Simulation summary

ruthenium (P63/mmc), germanium on a ruthenium site at an I2-type (0001) stacking fault by r2SCAN meta-GGA (remark: this method missed its lab check; the reference site may not be converged) -> change in the fault energy per 1% of sites (estimated for a dilute random solution) -30.9 mJ/m²
the reactant complex of the gas-phase protolysis Al(CH3)3 + (CH3)3CNH2 → Al((CH3)3CNH)(CH3)2 + CH4, singlet by ωB97X-D3(BJ) -> entropy at 298 K and 1 bar relative to the separated reactants -177.5 J/(mol K), total Hirshfeld charge on the first reactant's atoms -0.33 e
β-ZrF4 (-111) facet, ligand transfer F* + HCl → Cl* + HF, which hands Cl to a top Zr atom (originally bonded to 6 F), 1.80 nm² surface cell by rev-vdW-DF2//r²SCAN+rVV10 (remark: not checked against measurements) -> adsorption energy before reaction (negative if bound) -0.33 eV, reaction energy (from the separated reactants to the separated products) 0.29 eV, reaction energy (from the separated reactants to the adsorbed products, before desorption) 0.15 eV, desorption energy of the gaseous product 0.14 eV
gas-phase electron–MoCl2(CO) collision process yielding the MoCl(CO)⁺ fragment ion, a neutral Cl atom and 2 free electrons by CCSD(T)//ωB97X-D3(BJ) (remark: not checked against measurements; a ground state's spin is unsure) -> thermochemical threshold energy at 0 K 11.53 eV
monoclinic zirconium dioxide, hydrogen–hydrogen complex (H_i–H_i), ground-state configuration in each charge state by r2SCAN meta-GGA (remark: the pair may not be bound; not checked against measurements) -> transition level above valence band (+2/0) 2.70 eV, pressure coefficient of the transition level's height above the valence band (+2/0) 14 meV/GPa, pressure coefficient of the transition level's depth below the conduction band (+2/0) -14 meV/GPa
borophosphosilicate glass with three B and two P to 14 Si (modelled as Si28B6P4O75), reaction P-O + H2 → P-H + H-O of one molecule with one P-O bond, at one 1.56 Å bond picked as typical, with the attacked P bonded to 4 O, and the leaving O to 1 P and 1 Si at an angle of 143° to the bond, in the product by r²SCAN+rVV10 (remark: the glass is a bond-switching model) -> distance from the attacked P to the leaving O 2.84 Å, distance from the attacked P to the molecule's attacking H 1.38 Å, distance from the molecule's attacking H to the transferred H 3.64 Å, distance from the leaving O to the transferred H 0.99 Å
germanium (Fd-3m), substitutional N on the Ge site at the (111) intrinsic stacking fault, q = +1 by r²SCAN (VASP) (remark: not checked against measurements) -> segregation energy (on the site nearest the fault plane, negative if bound) -0.009 eV, segregation energy (on the lowest site near the fault, negative if bound) -0.017 eV
OH-terminated amorphous InGaZnO4 (6.9 OH nm⁻²), N atom (in C8H25N4Sn; bonded to 2 C and Sn; one of 2 alike) of reacted Sn(NMe2)4 (turned into C8H25N4Sn (with H from the slab, on Ga and O)), surface concentration Γ = 0.86 nm⁻² by PBEsol ΔSCF on r²SCAN+rVV10 geometries (remark: not checked against measurements; one small patch, and a learned potential made the glass; the surface is metastable, as it has a lower form; other products may be lower) -> core-level N 1s binding-energy shift (relative to N bonded to 2 C and Sn in gaseous Sn(NMe2)4) -0.17 eV
the gas-phase dissociation TiCl2(NH3)⁻ → TiCl(NH3) + Cl⁻ by ωB97M-V//ωB97X-D3(BJ) (remark: not checked against measurements; a ground state's spin is unsure; spin-contaminated) -> dissociation energy at 0 K 2.11 eV
P42/nmc tetragonal Hf0.5Zr0.5O2 containing 6.25% cerium on the metal sites, polar-phase (001) in-plane lattice, ε_∥ = 0%, this phase in its lowest-energy epitaxial orientation, single quasirandom Hf15Zr15Ce2O64 supercell by r²SCAN+rVV10 -> mean Bader charge of Ce 2.42 e, mean Bader charge of Hf 2.73 e, mean Bader charge of Zr 2.70 e, mean Bader charge of O -1.35 e
the reaction TaH(Cp)* → Ta(Cp)* + H* on Si-terminated TaSi2(10-12) by rev-vdW-DF2 (remark: this method puts whole depositions too far uphill) -> reaction energy (each species adsorbed separately) 0.08 eV
elementary step hfac* + NH3* → H(hfac)* + NH2* over Ir(211), Hhfac: hexafluoroacetylacetone (enol), hfac: hexafluoroacetylacetonate by r²SCAN+rVV10//rev-vdW-DF2 (remark: the same calculation in rev-vdW-DF2 missed its lab check; a lower minimum lies just before the saddle) -> activation barrier from the separately adsorbed reactants 1.26 eV
the gas-phase dissociation AlH(NMe3) → AlH + NMe3 by PBE0-D3(BJ)//ωB97X-D3(BJ) (remark: not checked against measurements) -> bond dissociation energy at 0 K 0.76 eV
nickel monoaluminide (Pm-3m), gallium diffusion by exchange with a vacancy, occupying the Al lattice site, associated with a missing Al atom by r2SCAN meta-GGA (remark: not checked against measurements) -> solute-vacancy binding energy (positive if they attract) 0.10 eV
dangling-bond center As2O≡In• near the interface between HfO2 and an In-terminated InAs(001) substrate, 0.3 Å into the InAs from interface 1, the upper cation-terminated (001) face of InAs against HfO2, total charge 0, reaction: In• + H2 → In-H + H by RPBE (remark: one path at one site in one model; the released atom ends up bonded, not free; an end point may not be fully relaxed; the path dips below its end; not checked against measurements) -> reverse barrier 0.02 eV, reaction energy (final less initial state) 1.34 eV
the reaction Al(C2H5)3* → Al(C2H5)2* + C2H5* on Al-terminated RuAl(100) precovered with 15.8 O per nm², 1.07 nm² cell by r²SCAN+rVV10//rev-vdW-DF2 (remark: the same calculation in rev-vdW-DF2 missed its lab check on clean surfaces' barriers; the surface itself rearranges; may include a further rebuilding of the surface; it binds differently on the clean surface) -> energy of the transition state less that on the clean surface, both relative to the gas -1.18 eV